Computed values

Formula; Symmetry; System; Functional; Remark; Result
cubic lead hafnate; No. 221; -; revTPSS; -; "shear modulus (Hill average) 92.19 GPa; Young's modulus (Hill average) 235.9 GPa; elastic constant C11 354.2 GPa; elastic constant C12 90.68 GPa; elastic constant C44 72.34 GPa"
Cd2In3GaO8; R-3m; +1.6% biaxial strain in the (0001) plane, other dimensions held; DFT-PBE; doubtful; energy relative to the unstrained cell 5.371 meV/atom
orthorhombic ordered Ba₀.₈Ca₀.₂ZrO₃; No. 65; uniaxial [001] strain of -2%; rigid-ion Morse (force field); -; "energy relative to the unstrained cell 7.146 meV/atom; uniaxial stress, positive in tension -8.117 GPa"
AgCuSe; P4/nmm; -; vdW-DF-C09; doubtful: it includes the strain energy of another functional's geometry; energy of formation -0.01 eV/atom
orthorhombic C1 N2 V1 Zr2; No. 71; -; PET-OMat-S (machine-learned potential); without LO-TO splitting; top optical phonon 662 cm-1
orthorhombic ordered GeS₀.₅Se₀.₅; No. 31; -; DFT-PBE; doubtful; mean electron mass 0.33 m_e
orthorhombic SrNi₂P₂; -; -; DFT-PBE; -; largest spin moment on one atom 0.000 μB
wurtzite GaSb; P63mc; -; DFT-r2SCAN; -; volume 28.8 Å³/atom